Simulation summary

Crystal, Space group, System, Theory, Electronic density of states near the Fermi level (within about 0.4 eV) [states/eV per atom]
Ag4Se5Sn2, C2/m, -, DFT (PBEsol), 0.446
L12 Rh3V, -, "vanadium-site Sb, 1 in 8", r2SCAN+SOC, 0.683
La3O6Zn, Cmc21, "neutral Zn on the La site (site 1 of 2), 40-atom cell", hybrid DFT (HSE06), 0.716
BaCuSn, P63/mmc, -, DFT (r2SCAN), 0.672